First-principles data

Within GGA-PBEsol, randomly distributed substitutional P on Mo sites in cubic Mo [Im3̄m] (N_defects/N_sites = 3.0/100) is found to have a crystallographic density Dx of 10.3 g/cm³ and a volume change relative to the perfect crystal with the same number of lattice sites (uncertainty at least 0.5 percentage points) of -0.8 %.
P42/nmc tetragonal Hf₀.₅Zr₀.₅O₂ containing 9.38% germanium on the metal sites (cell and ions relaxed to zero stress, single Zr₁₅Hf₁₄Ge₃O₆₄ SQS cell) was studied in r2SCAN+rVV10 (remark: the tetragonal cell is distorted, and is tetragonal only on average), where its volumetric mass density equals 7.981 g/cm³ and its effective frequency of the polar phonons equals 209 cm-1.
Within r2SCAN+rVV10, P21/c monoclinic HfO₂ with 6.25% Gd and 3.12% Ce cation-site substitution and 1.56% compensating O-site vacancies (cell and ions relaxed to zero stress, single Hf₂₉Gd₂CeO₆₃ SQS cell) is found to have a volumetric mass density of 9.892 g/cm³ and an effective frequency of the polar phonons of 332 cm-1.
Within rev-vdW-DF2, solid C4H9F3Ge (SMILES [CH3][Ge]([CH3])([CH3])[C](F)(F)F) (hypothetical molecular crystal, P21/m, primitive cell containing 2 f.u., structure prototype: the Si analog) is found to have a mass per unit volume of 1.682 g/cm³, a cell edge length parallel to the unique axis of 9.384 Å and a lowest zone-center optical phonon frequency of 32 cm-1.
solid Ni(C12H28NP2SeTe)2 (C12H28NP2SeTe has SMILES CC(C)P(=[Se])(N=P([Te-])(C(C)C)C(C)C)C(C)C) (molecular crystal, space group P-1, 1 formula unit per primitive cell) was studied in rev-vdW-DF2, where its mass per unit volume equals 1.818 g/cm³ and its lowest zone-center optical phonon frequency equals 33 cm-1.
tetragonal (P42/nmc) ZrO2 with Al on 12.5% of the cation sites and compensating vacancies on 3.12% of the O sites (stress-free, one quasi-random Zr28Al4O62 cell) was studied in r2SCAN+rVV10 (remark: the tetragonal cell is distorted, and is tetragonal only on average), where its volumetric mass density equals 5.740 g/cm³ and its effective frequency of the polar phonons equals 286 cm-1.
Randomly distributed substitutional Cl on Ru sites in cubic RuAl [Pm3̄m] (c = 6.1/100 per lattice site, or 12% relative to Ru sites only) was studied in GGA-PBEsol (remark: many defects may have changed form on relaxing), where its crystallographic density Dx equals 7.29 g/cm³ and its volume change relative to the perfect crystal with the same number of lattice sites (uncertainty at least 0.5 percentage points) equals 3.6 %.
monoclinic (P21/c) HfO2 with Cr on 12.5% of the cation sites and compensating vacancies on 3.12% of the O sites (stress-free, one quasi-random Hf28Cr4O62 cell) was studied in r2SCAN+rVV10, where its volumetric mass density equals 9.491 g/cm³ and its effective frequency of the polar phonons equals 353 cm-1.
Antisite disorder in CuAl2 [I4/mcm] (long-range order parameter 0.51, where 1 is ordered and 0 random) was studied in GGA-PBEsol (remark: the lattice partly rebuilt itself on relaxing; a cell changed shape, which a film might not allow), where its crystallographic density Dx equals 4.40 g/cm³ and its volume change relative to the perfect crystal with the same number of lattice sites (uncertainty at least 0.5 percentage points) equals 2.1 %.
Within r2SCAN+rVV10, P42/nmc-phase HfO₂ whose cation sites are 3.12% Ca and whose O sites are 1.56% vacant, the vacancies compensating the dopant (lattice-matched to the polar phase's (001) plane under 0% biaxial strain, own minimum-energy orientation, cation disorder from a single Hf₃₁CaO₆₃ SQS) is found to have a volumetric mass density of 10.269 g/cm³ and an effective frequency of the polar phonons of 107 cm-1.
Within rev-vdW-DF2, solid Al(C8H13O3)3 (C8H13O3 has SMILES CC([O-])=CC(=O)OC(C)(C)C) (molecular crystal, space group P21/c, Z = 4 in the primitive cell) (remark: the volume may be wrong, to judge by measurements) is found to have a mass per unit volume of 1.288 g/cm³ and a cell edge length parallel to the unique axis of 15.895 Å.
Within r2SCAN+rVV10, tetragonal (P42/nmc) ZrO2 with Mg on 6.25% of the cation sites and compensating vacancies on 3.12% of the O sites (clamped to the polar phase's (111) plane at -2% biaxial strain, in its own lowest orientation, one quasi-random Zr30Mg2O62 cell) is found to have a volumetric mass density of 5.928 g/cm³ and an effective frequency of the polar phonons of 247 cm-1.